Computed values

According to BEEF-vdW, Ga$_{2}$Co$_{4}$FeMn in R$\bar{3}$m (ordered R$\bar{3}$m structure with 50% unlike-atom pairs) has a net magnetization of 1.2 μ_B/atom.
At the HISS level, InPt$_{4}$Fe$_{3}$ in Pmmm (in the unit cell of Fe$_{3}$Pt$_{4}$Al) shows a net magnetization of 1.3 μ_B/atom.